DFT results

r2SCAN meta-GGA gives 3C-SiC (F-43m) containing 3.0×10²¹ cm⁻³ of substitutional N_Si (6.25% of the Si sublattice) (ordered array of charge-neutral dopants, undoped r2SCAN cell parameters, dopant point group 3m) (remark: not checked against measurements) an average relative change in lattice parameter for an unconstrained cell of -0.547 %, a ratio of linear lattice strain to dopant concentration, ε/N of -1.81 Å^3 and a calculated band gap change due to dopant-induced lattice strain alone of -0.011 eV.
optB88-vdW//rev-vdW-DF2 gives the reaction Cu(hfac)* + O* → Cu(CF3C(O)CC(CF3)O)* + OH* on Cu(111) (hfac: hexafluoroacetylacetonate) (remark: this method puts whole depositions too far uphill) a ΔEr (each adsorbed species calculated separately) of 0.31 eV.
RPBE predicts that the migration of a lattice Si atom into a neighboring V_Si site in MoSi2 [No. 139] (jump distance 2.58 Å, fractional displacement (0, 0, 0.33)) (remark: not checked against measurements) has a migration energy Em of 1.16 eV.
RPBE//rev-vdW-DF2 predicts that the reaction MoH2(cyclo[C(CHCH3)CHCHCHCH])(EtCp)* → MoH2(EtCp)* + cyclo[C(CHCH3)CHCHCHCH]* on Mo(110) (remark: this method puts whole depositions too far uphill) has a ΔEr (each adsorbed species calculated separately) of -0.69 eV.
PBE0-D3(BJ)/SMD//B3LYP-D4 predicts that the aqueous cleavage of the Si-N bond of Si(NH2)2F-NHSiH3 (a cluster model of silicon nitride) by H2O2 (keeping its O-O bond) (3 extra explicit H2O, [etchant] = 1 M, associative pathway) (remark: this method missed its lab check) has a relative Gibbs energy of the pre-reactive complex (25 °C, separated reactants as zero) of 12.7 kJ/mol, a free energy of the Si–O bond-forming transition state TS1 relative to the isolated reactants at 25 °C of 40.4 kJ/mol, a relative Gibbs energy of intermediate 1 (adduct, 25 °C, separated reactants = 0) of 26.9 kJ/mol, a G(INT2, adduct) − G(separated reactants) at 25 °C of 42.2 kJ/mol, a Gibbs free energy change for forming the third intermediate (adduct) from the isolated reactants at 25 °C of -23.9 kJ/mol and a Gibbs free energy change from the separated reactants to the fourth intermediate (an adduct) at 25 °C of -7.6 kJ/mol.
RPBE on rescaled r²SCAN geometries gives a free-standing [110] nanowire (d = 0.6 nm) of TaAs [No. 109] (8 atoms/cell, cell formula Ta4As4, 300 K, I ∥ wire axis) (remark: not checked against measurements; partly reconstructed from the ideal cut) a Sharvin conductance of 3.00 G₀, a ballistic conductance per unit cross-sectional area of 0.798 ×10¹⁵ S/m², a (G_bal/A)/(G_bal/A)_bulk of 18.3 and a σ/σ_bulk (same constant τ) of 31.7.
LC-ωPBE-D3(BJ)/SMD//B3LYP-D4 gives F⁻ attack on a GeCl(OH)2-OGeH3 cluster representing GeO2 with Ge–O bond rupture in aqueous medium (3 extra explicit H2O, [etchant] = 1 M, associative pathway) (remark: this method missed its lab check) a Gibbs free energy change for forming the third intermediate (adduct) from the isolated reactants at 25 °C of 30.9 kJ/mol, a ΔG(isolated reactants → Ge–O cleavage TS4) at 25 °C of 42.5 kJ/mol and a G_rel of the product complex (25 °C, reference: infinitely separated reactants) of 4.4 kJ/mol.
RPBE on rescaled rev-vdW-DF2 geometries gives one Hf atom in Rh(110) (substitutional site, top surface layer) (remark: the same calculation in rev-vdW-DF2 missed its lab check on pure metals) a Hf_Rh defect formation energy with chemical potentials from solid Hf and solid Rh of -2.54 eV and an energy of segregation from the corresponding site 5.2 Å deep to this site (negative if favorable) of -0.09 eV.
harmonic transition-state theory on RPBE//rev-vdW-DF2 gives the bond-breaking step that turns adsorbed HN(CH3)2 into adsorbed N(CH3)2 plus hydrogen adatom on Co/Si-terminated CoSi(100) a log10(kf/s⁻¹) at 200 °C of 0.6, a log10(kf/s⁻¹) at 300 °C of 2.8, a log10(kf/s⁻¹) at 400 °C of 4.3, a log10 of the reverse rate constant in s⁻¹ at 300 °C, per site at unit coverages of 4.3 and a log₁₀ of the surface reaction probability per collision from the gas phase at 300 °C of -9.4.
a collision-limit estimate on r²SCAN-D4//PBE0-D3(BJ) gives the gas-phase reaction Hf(MeCp)(OiPr)3 → Hf(MeCp)(OiPr)2 + OiPr (remark: not checked against measurements) a maximum possible log10 k∞ at 200 °C, k∞ in s⁻¹ of -29.9, a maximum possible log10 k∞ at 300 °C, k∞ in s⁻¹ of -21.2 and a maximum possible log10 k∞ at 400 °C, k∞ in s⁻¹ of -15.0.
ωB97M-V//r²SCAN+rVV10 predicts that HfBr4/a-SiO2 (2.1 OSiMe3 nm⁻², 2.1 OH nm⁻²) (molecular adsorbate, areal density 0.69 nm⁻²) (remark: not checked against measurements; distant slab atoms move, so it may depend on the cell's size; one small patch, and a learned potential made the glass; the surface is metastable, as it has a lower form) has an adsorption energy E_ads (negative = exothermic) of -1.62 eV.
rev-vdW-DF2 predicts that the NiSi(111) slab with one H atom substituted at the Ni site 4.0 Å below its Ni/Si-terminated surface (axes b < a < c, H sits at the side of the vacancy, whose formation is included) (remark: this method missed its lab check on pure metals) has a substitution energy (H taken from gaseous ½ H2, Ni returned to ferromagnetic solid Ni) of 2.38 eV.
r2SCAN meta-GGA gives crystalline silicon (Fd-3m) with 3.9×10²⁰ cm⁻³ of gallium impurities occupying 0.781% of the lattice sites (periodic charge-neutral doping, pristine r2SCAN lattice constants, SOC not included) (remark: not checked against measurements) a penetration of the Fermi level into the valence band of the impurity-free host with as many holes in a uniform negative background of 0.164 eV.
binary-encounter-Bethe (BEB) theory on Hartree-Fock orbitals with an ωB97M-V threshold predicts that gaseous IrClBr (name: bromochloroiridium) (remark: not checked against measurements; Hartree-Fock's electronic state may differ from DFT's) has a total electron-impact ionization cross section Q_ion(10 eV) of 0.00389 Å², a total electron-impact ionization cross section Q_ion(12 eV) of 0.218 Å², a total electron-impact ionization cross section Q_ion(15 eV) of 1.70 Å², a total electron-impact ionization cross section Q_ion(20 eV) of 4.56 Å², a total electron-impact ionization cross section Q_ion(30 eV) of 8.24 Å² and a total electron-impact ionization cross section Q_ion(50 eV) of 11.1 Å².
DFT (PBEsol) gives monoclinic (P21/c) Hf0.5Zr0.5O2 with Sm on 12.5% of the cation sites and compensating vacancies on 3.12% of the O sites (stress-free, one quasi-random Hf14Zr14Sm4O62 cell) (remark: not checked against measurements) a mean high-frequency relative permittivity of 5.01.
ωB97X-D3(BJ) gives gaseous acac⁻ (singlet, anion of: the neutral radical of the acetylacetonato ligand) a smallest carbon-hydrogen bond distance of 1.095 Å, a length of the longest C–H bond of 1.101 Å, a shortest C–C bond distance of 1.417 Å, a maximum C-C bond length of 1.538 Å and a r(C–O) of 1.250 Å.
LAK on r²SCAN geometries gives an H on metal at an O vacancy holding two H (charge 0) in InGaZnO4 with an amorphous structure (remark: such values missed their lab check, which had only other elements; a learned potential made the glass; some sites aren't minima in HSE06; some sites include a lasting rearrangement of the glass) an absolute ²H quadrupole coupling constant C_Q, averaged over 30 sites of 0.065 MHz, a min. absolute ²H QCC (C_Q, 30 sites) of 0.032 MHz, a max abs(C_Q) for ²H over 30 sites of 0.105 MHz, a variability (1 SD) in the magnitude of the ²H QCC (C_Q) across 30 sites of 0.020 MHz, a size of the quadrupole coupling C_Q of ²H (mean over the 6 sites where it's bonded to 1 Ga and 1 Zn) of 0.079 MHz and a size of the quadrupole coupling C_Q of ²H (mean over the 5 sites where it's bonded to 2 In) of 0.054 MHz.
ωB97M-V//r²SCAN+rVV10 with a CCSD(T) cluster correction gives the reaction SiH2Cl* + H* → SiH2* + HCl(g) (elimination from an adsorbed fragment; the group's Cl leaves with the other site's H, and its Si atom bonds to that site) at two bonded surface atoms (Si-SiH2Cl and Si-H) on otherwise H-passivated Si(110) surface (surface supercell of 1.25 nm²) (remark: not checked against measurements) a reaction energy including product desorption of 2.59 eV, an energy change of reaction up to the adsorbed products of 2.42 eV and an energy needed to release the adsorbed product into the gas phase of 0.16 eV.
dielectric-dependent range-separated hybrid r²SCAN gives an adatom of Li on free-standing monolayer 2H-MoTe2 a lowest-energy charge state for a mid-gap Fermi level of 1 e, a maximum stable charge state of 1 e and a minimum stable defect charge q_min of 0.00 e.
r²SCAN+rVV10 predicts that a top Hf atom (originally bonded to 5 F and 1 O) carrying 1 Br (the surface has 1 F fewer) on non-crystalline HfO2 with 6.7 F atoms per square nanometre (cell area 1.19 nm²) (remark: one patch of a glass that a learned potential made; the surface is metastable, as it has a lower form) has a Hf Bader charge of 2.82 e, a Hf atom outward displacement of -0.01 Å, a length of the shortest bond between Hf and a surface atom of 1.99 Å and a residual coordination number of the Hf atom to the surface of 5.
B2GP-PLYP-D3(BJ)//ωB97X-D3(BJ) gives the gas-phase ion-pair formation e⁻ + CF3CF2CH3 → C2F5⁻ + CH3⁺ + e⁻ (parent molecule: 1,1,1,2,2-pentafluoropropane) (remark: not checked against measurements) a thermochemical threshold at 0 K of 12.11 eV.
rev-vdW-DF2 gives a 6-atom Ru cluster on bare MgO(100) (unreacted with the surface) (remark: the same calculation in r2SCAN+rVV10 missed its lab check; the flat form isn't level) an energy of the heaped or upright form less the flat-lying form of -2.20 eV.
r²SCAN+rVV10 predicts that a shorted capacitor of tetragonal (P4mm) BaTiO3 (001) between SrO-ended SrRuO3(001) electrodes (17 cation planes thick, ending in TiO2, cubic perovskite SrRuO3 strained to fit the film, abrupt single-domain model, with Hf in place of all the outermost cations at its top interface, polarized away from the top interface, at the interface that the polarization points away from) (remark: not checked against measurements) has a film–electrode spacing, measured from the outermost cations to the first electrode plane of 2.12 Å, an out-of-plane buckling of the electrode's atomic layer adjacent to the film of 0.06 Å, a Bader charge per unit area of the electrode half nearer the interface of 1.40 e/nm², a ⟨q_Bader⟩ of the film's outermost O atoms of -1.37 e and a greatest out-of-plane protrusion of the film's O atoms past its interfacial cation layer of 0.19 Å.
LC-ωPBE-D3(BJ)/SMD//B3LYP-D4 gives H3PO4-mediated aqueous Si–O bond hydrolysis in the Si(NH2)2(OH)-OSiH3 cluster model of SiO_xN_y (3 extra explicit H2O, [etchant] = 1 M, associative pathway) (remark: this method missed its lab check; in ωB97M-V/SMD it lies below a neighboring minimum, so is no barrier from that side) a ΔG_TS4 relative to the sum of the isolated reactants (H transfer, T = 25 °C) of -63.5 kJ/mol, a Gibbs energy of the seventh transition state relative to the separated reactants (H transfer, 25 °C) of -39.0 kJ/mol and a Gibbs energy of the eighth transition state relative to the separated reactants (H transfer, 25 °C) of -32.6 kJ/mol.
ωB97M-V//ωB97X-D3(BJ) gives gaseous Si(vinyl)F3 (name: trifluoro(vinyl)silane) (remark: not checked against measurements; the ion is at best metastable) a first VDE of the corresponding monoanion of 0.34 eV.
B2GP-PLYP-D3(BJ)//ωB97X-D3(BJ) gives the gas-phase ion-pair formation e⁻ + BMe2(NMe3) → BMe2⁻ + NMe3⁺ + e⁻ (remark: not checked against measurements) a thermochemical threshold at 0 K of 8.74 eV.
HSE06 hybrid DFT predicts that LuIr2 [Fd-3m] (r2SCAN structure) has a ballistic-limit conductance per cross-sectional area, current crossing the (001) plane of 0.353 ×10¹⁵ S/m², a ballistic-limit conductance per cross-sectional area, current crossing the (110) plane of 0.339 ×10¹⁵ S/m² and a ballistic-limit conductance per cross-sectional area, current crossing the (111) plane of 0.340 ×10¹⁵ S/m².
r²SCAN-D4//ωB97X-D3(BJ) gives the gas-phase dissociation Ta(NtBu)H → Ta(NtBu) + H (remark: not checked against measurements; a ground state's spin is unsure; lacks the spin-orbit correction) a BDE at 0 K of 2.96 eV.
r²SCAN+rVV10 predicts that a free-standing (100) film of 6 cation layers cut from non-polar orthorhombic (Pbcn) Hf0.5Zr0.5O2 (indexed on a 4.9 × 5.7 × 5.2 Å cell, Hf and Zr in alternate planes, at +3% biaxial strain, bare) (remark: not checked against measurements) has a d_1,2 (cation layers numbered from the surface, mean of both surfaces) of 2.379 Å, a d_2,3 (cation layers numbered from the surface, mean of both surfaces) of 2.389 Å and a d_3,4 (cation layers numbered from the surface, mean of both surfaces) of 2.389 Å.
rev-vdW-DF2 gives scission of chemisorbed RuCl3 into adsorbed RuCl2 and adsorbed Cl on CsCl-type RuSi(110) with Ru/Si termination (remark: the saddle has no imaginary mode on a rigid slab) a Ru-Cl bond length in the transition state (breaking bond) of 3.47 Å, a net Bader charge of the adsorbate at the transition state of -1.53 e and a zero-point vibrational energy correction to the forward reaction barrier of -0.03 eV.
optB88-vdW//rev-vdW-DF2 gives the reaction W((CH3)3CN)2(N(CH3)2)2* → W((CH3)3CN)2(N(CH3)2)* + N(CH3)2* on Si-terminated tetragonal WSi2(112) (remark: this method puts whole depositions too far uphill) a ΔEr (each adsorbed species calculated separately) of -1.39 eV.
optB86b-vdW gives a bilayer of WSSe (Se-W-S from the bottom) on WSe2 sliding from AbA BaB to AbA CbC stacking (anion positions in capital letters, lowest plane first, strained to remove the lattice mismatch) (remark: not checked against measurements; sensitive to the choice of valence shells) an interlayer E_bind for AbA BaB stacking of 25.36 meV Å⁻², a sliding energy barrier from AbA BaB stacking of 29.72 meV per unit cell, a sliding barrier per area (initial stacking AbA BaB) of 3.225 meV Å⁻², an energy barrier for sliding out of the AbA CbC configuration of 2.36 meV per unit cell and an interlayer τ_max (sliding from AbA BaB) of 652 MPa.